Calculated properties

r²SCAN with a full core hole run on melt-quenched amorphous InGaZnO4 (quench rate 270 K/ps), O atom (neighbours Ga at 1.83 Å (which has 4 O), Ga at 1.86 Å (3 O), Zn at 1.97 Å (4 O); 3.02 Å from the defect) at an O vacancy (charge 0; the missing O was bonded to 1 In, 1 Ga and 1 Zn; nearest metals Zn at 1.3 Å, Ga at 2.0 Å, In at 2.4 Å, Ga at 3.2 Å and Ga at 3.5 Å), broadened by 1 eV, energy scale aligned to the experimental peak of ZnO (remark: such values missed their lab check; a learned potential made the glass) finished: onset of the O K-edge absorption (where the cross-section reaches 0.25 Mb) = 532.04 eV, centroid of the O K-edge absorption (over 528 to 548 eV) = 538.74 eV, peak energy of the O K-edge absorption (1st of 2 peaks) = 535.7 eV, peak energy of the O K-edge absorption (2nd of 2 peaks) = 537.5 eV